Q: What does PET-OMAD-S (machine-learned potential) give for BaLi3 (Fm-3m, #225)?
A: The formation energy per atom is 0.10 eV per atom.

Task: estimate the DFT (LDA) result for Hf2Au (I4/mmm).
Answer: formation energy per atom -0.47 eV per atom